Calculated properties

With r2SCAN+SOC, we obtain for SSe2Sr6Te3 (space group Cm) (remark: doubtful: it includes the strain energy of another functional's geometry) a mixing energy relative to Sr3SeTe2 and Sr3SeS2 in the P-3m1 structure of 20.15 meV atom⁻¹.